[rSCAN] trigonal InAlBAs₃ in P3m1, No. 156: N(E) within ~0.4 eV of E_F = 0.047 states/eV per atom
[PW91] ε-AuSn₂: N(E) within ~0.4 eV of E_F = 0.348 states/eV per atom
[PBEsol] orthorhombic TiNbSi₄ in Pmma, No. 51, Ga at the Si position (Ga_Si) (site 1 of 4), 12.5% Ga (remark: doubtful: the average over energy may be far from the value at the Fermi level itself, and can even change the other way): N(E) within ~0.4 eV of E_F = 0.320 states/eV per atom
[PBEsol] shandite-type Co₃Pb₂S₂ in R3̄m, No. 166, Al at the Pb position (Al_Pb) (8-fold site), 25% Al: N(E) within ~0.4 eV of E_F = 0.603 states/eV per atom, spin polarisation of the electronic states near the Fermi level = 3.76 %, total magnetization of the cell = 0.800 Bohr magnetons, largest local magnetic moment (spin contribution) = 0.193 Bohr magnetons
[WC] monoclinic TaNSe in P2₁/c, No. 14: N(E) within ~0.4 eV of E_F = 0.138 states/eV per atom
[r2SCAN] trigonal ordered Sn₀.₂₅Ge₀.₇₅ in P3m1, No. 156, P at the Ge position (P_Ge) (next to 1 Ge and 3 Sn), 1 in 27: N(E) within ~0.4 eV of E_F = 0.126 states/eV per atom
[PBE] HfIr3 in Pm-3m, Y substituting for Hf, 1 in 8: N(E) within ~0.4 eV of E_F = 0.755 states/eV per atom
[r2SCAN] hexagonal CaHgP in P6̄2m, No. 189: N(E) within ~0.4 eV of E_F = 0.348 states/eV per atom
[revPBE] monoclinic In₃GaAs₂Sb₂ in Pm, No. 6, neutral In vacancy (V_In) (site 2 of 3), 32-atom cell: N(E) within ~0.4 eV of E_F = 0.218 states/eV per atom
[PBEsol+D3(BJ)] CuO in P42/mmc, N substituting for O, 25% N: N(E) within ~0.4 eV of E_F = 0.449 states/eV per atom
[LDA] trigonal TaNb₂Ru₉ in P3̄m1, No. 164: N(E) within ~0.4 eV of E_F = 1.098 states/eV per atom
[PBE] trigonal CuZnO₂ in P3m1, No. 156, Y at the Cu position (Y_Cu), 11.1% Y (remark: doubtful): N(E) within ~0.4 eV of E_F = 0.587 states/eV per atom
[rSCAN] TaMo2N3 in R32: N(E) within ~0.4 eV of E_F = 0.491 states/eV per atom, E_mix (ref. MoN and TaN, both P6̄m2) = -2.299 meV atom⁻¹
[PBE] monoclinic Ti₄Nb₂C₃N₃ in Pm, No. 6: N(E) within ~0.4 eV of E_F = 0.347 states/eV per atom
[optB88-vdW] C14 ZrAl2 in P63/mmc, neutral Al vacancy (site 2 of 2), 36-atom cell: N(E) within ~0.4 eV of E_F = 0.524 states/eV per atom
[r2SCAN] monoclinic Hf₃W₃C₅ in Cm, No. 8, neutral antisite W on the Hf sublattice (W_Hf) (site 2 of 2), 33-atom cell: N(E) within ~0.4 eV of E_F = 0.347 states/eV per atom
[r2SCAN] geversite (platinum diantimonide), neutral antisite Sb on the Pt sublattice (Sb_Pt), 24-atom cell: N(E) within ~0.4 eV of E_F = 0.242 states/eV per atom
[PBEsol] orthorhombic TiTaSi₄ in F222, No. 22, Zr at the Ta position (Zr_Ta), 25% Zr: N(E) within ~0.4 eV of E_F = 0.264 states/eV per atom
[SCAN] trigonal ordered Si₀.₅Ge₀.₃₇₅Sn₀.₁₂₅ in P3m1, No. 156, As at the Ge position (As_Ge) (site 1 of 3), 1 in 12: N(E) within ~0.4 eV of E_F = 0.160 states/eV per atom
[r2SCAN+rVV10] Nb4CN in P21/m: N(E) within ~0.4 eV of E_F = 0.410 states/eV per atom
[r2SCAN] orthorhombic TaNbV₄N₆ in Amm2, No. 38: N(E) within ~0.4 eV of E_F = 0.282 states/eV per atom, E_mix (ref. TaNb₅N₆ and TaV₅N₆, both P6̄2m) = 10.48 meV atom⁻¹
[PBEsol] AuBe5-type ZrNi₅ in F4̄3m, No. 216, Au at the Ni position (Au_Ni) (16-fold site), 1 in 20 (remark: doubtful): N(E) within ~0.4 eV of E_F = 0.998 states/eV per atom, spin polarisation of the electronic states near the Fermi level = -5.98 %, total magnetization of the cell = 0.644 Bohr magnetons
[PBE] C15 ZrZn2 in Fd-3m (remark: doubtful): N(E) within ~0.4 eV of E_F = 0.932 states/eV per atom
[PBEsol] tetragonal Fe₃Ni₂ in P4/mmm, No. 123: N(E) within ~0.4 eV of E_F = 0.881 states/eV per atom, spin polarisation of the electronic states near the Fermi level = -14.06 %, largest local magnetic moment (spin contribution) = 2.472 Bohr magnetons; vs experiment: Fe0.6Ni0.4 (alloy, Fm-3m): ordered moment 2.44 μB (polycrystal, for Fe, 298 K, disordered, neutron scattering)